Calculated properties

Crystal & Symmetry & Case & Theory & Remark & Result \\
\hline
the reaction CH3C(C)OH* → CH2C(C)OH* + H* on Ir(211) & - & - & r²SCAN+rVV10//rev-vdW-DF2 & the same calculation in rev-vdW-DF2 missed its lab check & activation barrier from the adsorbed reactant 0.54 eV \\
TaCl₅ adsorption complex on fully NH-terminated TiN(111), the NH sitting in the following N layer positions & - & molecular adsorption, coverage 1.08 nm⁻² & r²SCAN+rVV10 & not checked against measurements; an idealized termination & adsorption energy (negative if bound) -1.05 eV \\
CHC(ads) → CH(ads) + C(ads) on Si-terminated NbSi₂(10-12) & - & - & rev-vdW-DF2 & not checked against measurements & reaction energy (each species adsorbed separately) 0.39 eV \\
elemental tantalum & Im-3m, cubic & Al randomly substituted for Ta, concentration of 6.0 per 100 host sites, no thermal vibrations, isotropic average & LDA + Kubo-Greenwood on PBEsol geometries & not checked against measurements & residual resistivity 29.9 μΩ cm; residual resistivity per defect concentration 5.0 μΩ cm per % of sites \\